Calculated properties

YSc₃B₈ in P6/mmm, No. 191 was studied in r²SCAN, where its net magnetic moment μ equals 0.00 Bohr magnetons per atom. tetragonal TlInSe₂ in I4/mcm, No. 140 was studied in r²SCAN, where its net magnetic moment μ equals 0.00 Bohr magnetons per atom. Ag3Cd3Ga11Te20 in R3 was studied in r²SCAN+rVV10, where its net magnetic moment μ equals 0.00 Bohr magnetons per atom. Within r²SCAN, Rb₁₄Cu₃₀Au₁₅ in P4/mmm, No. 123 is found to have a net magnetic moment μ of 0.00 Bohr magnetons per atom.